First-principles data

Crystal, Symmetry, Theory, Remark, Result, expt.
zinc oxide, "P3m1, No. 156", DFT-LDA, -, CBM effective mass 0.15 m_e, "ZnO (hexagonal (C6v), P63mc): electron mass = 0.28 m_e (single crystal)"
LiMnBi, "P4/nmm, No. 129", DFT (PBEsol), doubtful: the gap is so narrow that the bands may be inverted, CBM effective mass 0.82 m_e, -
MnFePtPd, Imm2, HSE06 hybrid DFT, doubtful: it relaxed to a cell whose proportions differ from the given one's by over 8%, D(E) averaged from about 0.4 eV below to about 0.4 eV above E_F 0.432 states/eV per atom; maximum local spin moment 4.415 Bohr magnetons, -
Ca3Ag3AsP2, P-6, r2SCAN meta-GGA, -, mean atomic volume 20.4 Å³ per atom, -